Simulation summary

cesium calcium cadmium sulfide (Cs2CaCd2S4) (space group C2/m), (010) surface plane, thickness t = 8.4 Å | HSE06 | conduction band minimum below the vacuum level: 2.37 eV
post-perovskite calcium iridate, (110) surface plane, thickness t = 6.0 Å | HSE06 (remark: doubtful) | conduction band minimum below the vacuum level: 4.56 eV
Cd2PbSTe2 (space group P3m1), (11-20) surface plane, thickness t = 7.0 Å | sX-LDA | conduction band minimum below the vacuum level: 3.65 eV
GaInPAs (space group Pmm2), (010) surface plane, thickness t = 18.3 Å | HSE06 | conduction band minimum below the vacuum level: 4.01 eV